Calculated properties

crystal, space group, functional, shear modulus [GPa], Young's modulus [GPa], Poisson ratio, density [g/cm³], hydrostatic bulk modulus [GPa], universal anisotropy index, measured
cesium gadolinium cadmium selenide CsGdCdSe₃, "Cmcm, No. 63", r²SCAN+rVV10, 17.5, 43.1, 0.23, 5.63, 25.1, 0.96, "density 5.621 g/cm³ (orthorhombic, 153 K, X-ray density)"